Simulation summary

1. homogeneous gas-phase protolytic reaction between Pt(CH3)(OH)(CO)2 and H2O producing Pt(OH)2(CO)2 and CH4: CCSD(T)//ωB97X-D3(BJ) (remark: the same calculation in ωB97M-V missed its lab check on transition metals' reaction enthalpies) ΔH_rxn at 298 K 9.3 kJ mol⁻¹